DFT results

Within r2SCAN meta-GGA, Ca₆ZnGa(100) (#139) (10.5 Å thick film) (remark: doubtful) is found to have a density of states within about 0.2 eV of the Fermi energy of 0.750 states/eV per atom.
Within r2SCAN meta-GGA, a slab cut parallel to the (100) plane of TiRhSi (thickness t ≈ 12 Å) is found to have a density of states within about 0.2 eV of the Fermi energy of 0.669 states/eV per atom.
La₂CuZnSi₂(11-20) (#187) (6.2 Å thick film) was studied in DFT (PBEsol), where its density of states within about 0.2 eV of the Fermi energy equals 0.746 states/eV per atom.
TaW₃Mo₄(010) (#71) (4.5 Å thick film) was studied in DFT (PBEsol), where its density of states within about 0.2 eV of the Fermi energy equals 0.976 states/eV per atom.